Computed values

compound & space group & system & functional & remark & result \\
\hline
rhombohedral Ca₂Rh₃P & R3̄m & - & r2SCAN & - & bulk elastic modulus 134 GPa \\
trigonal CaLa₂In₃ & P3̄m1 & - & r2SCAN & - & magnetic moment 0.00 μB per atom \\
rhombohedral Mg₂GaSbO₆ & R3 & - & HSE06 & - & V/N 10.3 Å^3/atom \\
KIrSi & P4/nmm & - & phonons alone in r2SCAN, at 300 K & relaxed again to a c axis 13% longer than its try's & electron mean free path λ at 300 K (r2SCAN) 25.6 nm \\
Y4Cu3Sb8 & I-42m & no spin & r2SCAN+rVV10 & - & formation energy from the elements -0.76 eV/atom \\
monoclinic Ca₃Al₂P₄ & C2/c & - & r2SCAN & - & κ_lat along the a axis at 300 K from the phonon Boltzmann equation in r2SCAN 2.78 W/(m·K); lattice thermal conductivity along the b axis at 300 K (BTE, r2SCAN) 2.52 W/(m·K); lattice thermal conductivity along the c axis at 300 K (BTE, r2SCAN) 2.36 W/(m·K); MFP below which phonons contribute 50% of κ_lat at 300 K (r²SCAN, BTE) 20.7 nm; κL (avg., isotopically pure, 300 K, r2SCAN-BTE) 2.57 W/(m·K); Γ_4ph/Γ_total of heat-carrying phonons at 300 K (r2SCAN, BTE) 14.7 % \\
monoclinic Sc₅GeS₅ & C2/m & - & phonons alone in r2SCAN, at 300 K & - & electron mean free path λ at 300 K (r2SCAN, with any SOC correction) 12.5 nm; r2SCAN electron-phonon resistivity at 300 K, SOC-corrected where applicable 26.22 μΩ-cm \\
monoclinic Cu₂B₂Se₃S & C2 & - & HSE06 & - & theoretical band gap Eg 2.36 eV \\
hexagonal La₄MgSi₃O₁₃ & P6₃ & - & r2SCAN & - & formation energy from the elements -3.49 eV/atom \\
triclinic Ba₂Ti₁₁O₂₄ & P1 & - & HSE06, on the structure from r2SCAN+rVV10, of the electrons alone, at long wavelengths & - & HSE06 birefringence 0.203; refractive index from the HSE06 hybrid functional 2.189 \\
KCuScTe3 & Cmcm & - & r2SCAN & - & formation energy from the elements -1.00 eV/atom \\
Hf2ZrC3 & P-3m1 & - & r2SCAN & - & formation energy from the elements -1.06 eV/atom \\
Ba2CaTeO6 & Fm-3m & - & r2SCAN with the gap of HSE06, with independent particles & - & film extinction coefficient at 532 nm 0.00; 532 nm refractive index (RI) of the film 1.91 \\
LaNi2AsN & Cmcm & - & r2SCAN & - & r2SCAN electron-phonon resistivity at 300 K in the lowest-resistivity direction, including any SOC correction 34.31 μΩ-cm \\
tetragonal Sc₅BS₄ & I4/m & (110) facet & r2SCAN & - & work function 2.92 eV \\
orthorhombic Ca₂ZnSi & Amm2 & - & r2SCAN & - & formation energy from the elements -0.43 eV/atom \\